Simulation summary

formula, space group, case, method, remark, result
S5 Se3 W4, "Pm, monoclinic", "+1% biaxial strain in the (001) plane, other dimensions held", GFN1-xTB (tight binding), -, orientationally averaged effective hole mass (harmonic average) 0.722 m0; strain energy per atom 2.507 meV per atom; mean in-plane normal stress in the tension-positive convention 2.214 GPa
NbCoSi2, P4/mmm, -, PET-OMat-S (machine-learned potential), -, E_form -0.28 eV per atom
Ge1 Pd3 Ru3 Si2, "P-6, hexagonal", on the lattice of Pd3Ni3GeSi2, GGA-PBEsol, -, mean distance to the closest neighbouring atom 2.372 Å; avg. NN distance at the Ru site (4 neighbors) 2.335 Å
In1 N4 Sc2 Y1, "I4/mmm, tetragonal", -, DFT-LDA, doubtful, orientationally averaged effective hole mass (harmonic average) 0.514 m0
Cd1 Mn1 Se2, "R3m, rhombohedral", -, GGA-PBEsol, not the ground state, "C33 75.41 GPa; C44 10.57 GPa; Poisson's ratio (Voigt–Reuss–Hill average) 0.396; polycrystalline longitudinal sound velocity 3.757 km/s; speed of sound (shear waves, polycrystal) 1.557 km/s; Debye temperature derived from elastic moduli 175.8 K"
Al1 Ga5 Sb6, "P3m1, trigonal", -, GGA-PBEsol, -, computed minimum direct energy gap 0.171 eV
Ba3CaMg2B3O9F3, R3, -, HSE06@PBE, -, computed minimum direct energy gap 5.744 eV
Ag2 Ni3 Sn2, "Cm, monoclinic", -3% biaxial strain in the (010) plane, GGA-PBEsol, -, volume per atom 15.8 Å³ per atom
Fe1 Ir1 Pt2, "Fm-3m, cubic", -, SevenNet-0 (machine-learned potential), -, E_form 0.09 eV per atom
Eu3Ga3Sn4, I-43d, -, PBE+U, -, volume per atom 27.3 Å³ per atom
S1 Se5 Ti1 Zr2, "Cm, monoclinic", -, DFT-LDA, -, electronic density of states near the Fermi level (within about 0.2 eV) 0.113 states/eV per atom
Co2 Ni1 S2 Sn2, "C2/m, monoclinic", -, GGA-PBE, -, volume per atom 16.1 Å³ per atom
Mn4Se3Te, Pmm2, -, GGA-PBE, -, cell length a 3.856 Å; cell parameter along the b axis 6.229 Å; cell parameter along the c axis 6.687 Å; density 6.040 g/cm³; mean distance to the closest neighbouring atom 2.674 Å; shortest Mn–neighbor distance in the first coordination shell 2.636 Å
Al1 Bi1 In1 P1, "Pmm2, orthorhombic", -, GGA-PBE, without LO-TO splitting, highest phonon wavenumber at q = 0 (without LO–TO splitting) 334 cm-1
Cd1 Mg1 O3 Zn1, "Cm, monoclinic", +1% biaxial strain in the (001) plane, r²SCAN, -, average electron effective mass 0.23 m0
Ge3 N4 O2 Si1, "P1, triclinic", -0.8% uniaxial strain along [010], MACE-MPA-0+D3(BJ) (machine-learned potential), -, volume per atom 13.3 Å³ per atom